Calculated properties

[DFT-r2SCAN] BSb3Zr5 (P63/mcm, hexagonal): net moment = 0.00 μB/atom
[r²SCAN+rVV10] ordered Cd0.8Zn0.2Se (R3m, rhombohedral): density = 5.56 g/cm³, energy above competing phases = 17 meV/atom, cohesive energy = 2.77 eV/atom
[HSE06+D3] AlSe (P63/mmc, hexagonal): calculated band gap = 1.62 eV
[r²SCAN, from the Fermi surface] SrNbO3 (Pnma): mean plasma frequency = 4.71 eV
[r²SCAN+rVV10] (21-34)-oriented O6ScY3 surface (R-3, rhombohedral): surface energy = 1.53 J/m2
[Boltzmann equation in r²SCAN+U] Mg30ZnNiO32 (P4/mmm) (remark: without scattering by spins): ratio of the lattice thermal conductivity in r2SCAN+U at 300 K in the best direction to that in the worst = 1.02, lattice thermal conductivity in r2SCAN+U at 300 K in the worst direction = 30.68 W/(m K), mean lattice thermal conductivity at 300 K by the Boltzmann equation in r2SCAN+U = 30.87 W/(m K)
[ensemble Monte Carlo (on r²SCAN's valleys corrected by HSE06, with an input set by hand)] BaCuSe3Y (Cmcm, orthorhombic), bands: hse06, direction: fastest, kelvin: 300, field: 100, length: 50, deformation: 3 (remark: with an input chosen by hand): mean velocity of electrons over their first 50 nm at 100 kV/cm = 0.51 10⁷ cm/s, electron mobility along the field by Monte Carlo = 61 cm²/(V s)
[Boltzmann equation in the hybrid HSE06, with Te's mass set to 32.1] chalcopyrite CuGaTe2, temperature: 300, mass of: Te, mass: 32.1: mean lattice thermal conductivity at 300 K by the Boltzmann equation in HSE06, with one element's mass changed = 11.50 W/(m K), lattice thermal conductivity in its best direction at 300 K by the Boltzmann equation in HSE06, with one element's mass changed = 12.01 W/(m K), lattice thermal conductivity in its worst direction at 300 K by the Boltzmann equation in HSE06, with one element's mass changed = 11.25 W/(m K), ratio of the best direction's lattice thermal conductivity to the worst's at 300 K by the Boltzmann equation in HSE06, with one element's mass changed = 1.07, mean lattice thermal conductivity with one isotope of each element at 300 K by the Boltzmann equation in HSE06, with one element's mass changed = 11.63 W/(m K), mean width of the phonons, as a share of their frequency, at 300 K by the Boltzmann equation in HSE06, with one element's mass changed = 1.48 %
[phonons at Γ and the response to a field (r²SCAN+rVV10)] ZrSnTe4 (Cmc21): static permittivity, as AMSET was given it = 16.3, polar phonon's effective energy = 15 meV
[r²SCAN+U] Cu3Mo2O8(OH)2 (P-1): density = 4.35 g/cm³, energy above competing phases = -9 meV/atom; vs lab value: Cu3Mo2O8(OH)2 (lindgrenite, P21/c): density 4.26 g/cm³
[DFT-r2SCAN] Pd4Se (P-421c): width of the hyperbolic range of photon energy = 0.00 eV, chroma C* = 4, lightness L* = 75, redness a* = 4, yellowness b* = 3, least plasma energy over polarisations = 2.30 eV
[rev-vdW-DF2] LuN2Nb (P63/mmc, hexagonal): energy of formation = -1.70 eV/atom
[DFT-r2SCAN] Ga4LaNd3O12 (Pm, monoclinic): volume = 11.6 Å³/atom
[derived from AMSET without the carriers' screening of phonons (r²SCAN's bands fitted to HSE06's, with spin-orbit coupling), and from the phonons' Boltzmann equation (r²SCAN)] SnWO4 (Pnna): peak figure of merit with electrons at 900 K for the lattice scaled from 300 K = 0.266
[DFT-r2SCAN] bcc Co: energy of formation = -0.01 eV/atom; vs lab value: Co (β, fcc, Fm-3m): formation enthalpy 0.11 kcal/mol (298 K, relative to hexagonal α-Co)
[HSE06 with spin-orbit coupling] Sr3InSbO7 (I4mm): spin splitting at the conduction edge in HSE06 = 0.000 meV, band gap with spin-orbit coupling in HSE06 = 1.97 eV, spin splitting at the valence edge in HSE06 = 0.000 meV, Rashba coefficient of the valence edge in HSE06 = 0.02 eV Å, Rashba coefficient of the conduction edge in HSE06 = 0.0319 eV Å, excess of the least direct gap over the band gap with spin-orbit coupling in HSE06 = 1.47 eV
[DFT-HSE06] Hg3BeS4 (I-42m): lattice thermal conductivity in its best direction at 300 K by the Boltzmann equation in HSE06 = 1.25 W/(m K)
[DFT-r2SCAN] Sc4ZrO (C2/c), (301) surface: work function = 3.14 eV
[PBE0] O3ScY (Pnma, orthorhombic): energy of formation = -3.72 eV/atom
[DFT-HSE06] O8Pb2Ti3 (C2/m, monoclinic): calculated least direct gap = 3.10 eV
[r²SCAN with the gap of HSE06, with independent particles] ordered Mg0.25Cd0.5Zn0.25Te (I-4, tetragonal): film's extinction coefficient k at 248 nm = 1.92, film's refractive index n at 248 nm = 3.09
[r²SCAN with independent particles and HSE06's gap, where absorption reaches 1 per μm] defect chalcopyrite Al2CdTe4 (remark: by direct transitions alone, 0.25 eV above the indirect gap): photon energy at which absorption reaches 1 per μm = 2.72 eV
[DFT-r2SCAN] ordered Hf0.125Zr0.875 (P-6m2, hexagonal): density = 7.27 g/cm³, energy above competing phases = 24 meV/atom, cohesive energy = 5.76 eV/atom, states at Fermi level = 0.74 per eV per atom
[HSE06 with spin-orbit coupling where it matters, at 300 K] HgS3Sn (C2221, orthorhombic): density-of-states mass of the holes in HSE06 = 1.55 mₑ